Computed values

Calculations on neutral interstitial oxygen (O_i) in Zr3O (space group P6_322) (24-site supercell) with PBE yield a N(E) within ~0.4 eV of E_F of 0.610 states/eV per atom.
With LDA, we obtain for the HfZrO4 (100) surface (space group Pmmn) (7.1-Å-thick slab) an electron affinity of 2.61 eV.